First-principles data

trigonal Na2CdSTe [P3m1] was studied in r2SCAN, where its volume equals 26.4 Å³/atom.
Within r2SCAN, C substituting for P in Ca2Cu4Si3P [P4mm] (1 in 4) is found to have a substitution energy of 3.09 eV.
The point defect N_P^0 (site 1 of 2) in monoclinic Al6N3P2As [Pm] (calculated in a cell of 24 atoms) was studied in PBEsol, where its density of states within about 0.4 eV of the Fermi level equals 0.057 states/eV per atom.
The point defect Ge_Si in tetragonal Nb2MnSi2 [P4/mbm] (substituted fraction x = 1/12) was studied in r2SCAN (remark: not the ground state), where its lattice constant a equals 6.510 Å, its lattice constant c equals 3.565 Å, its mean distance from the doped site to its 9 nearest neighbours equals 2.613 Å and its change in volume per atom equals 0.576 %.
Within r2SCAN+SOC, Hg substituting for Zn (9-fold site) in Ca3PtZn3 [P-1] (1 in 12) is found to have a density of states within about 0.4 eV of the Fermi level of 0.562 states/eV per atom.
trigonal Si5C3 [P3m1] was studied in r2SCAN, where its density of states within about 0.2 eV of the Fermi level equals 0.167 states/eV per atom.
A (10-10) film of Ca3IrAl3Si2 (about 12 Å thick (on the ordered crystal's own axes), with Sr for the outermost Ca) was studied in r2SCAN, where its density of states within about 0.2 eV of the Fermi level equals 0.571 states/eV per atom.
Within HSE06, the (100) surface of LaRhPdIn2 [P4/nmm] (6.8 Å film) is found to have a work function of 3.66 eV.
tetragonal La3Cu4P4O2 (101) [I4/mmm] (7.9 Å thick film) was studied in N12 (remark: doubtful: it includes the strain energy of another functional's geometry), where its surface energy equals 1.04 J/m2.
Within r2SCAN+SOC, hexagonal Mg3YCu3 [P63/m] is found to have a formation energy of -0.12 eV/atom.
The point defect Se_i^0 in triclinic BaSc2Se4O12 [P-1] (38-site supercell, all Δμ = 0 relative to the elemental phases) was studied in r2SCAN+D3(BJ)-ATM (remark: doubtful: it includes the strain energy of another functional's geometry), where its formation energy equals 2.37 eV.
Zn12SbAs7O24 [P1] was studied in r2SCAN, where its bulk modulus equals 33 GPa.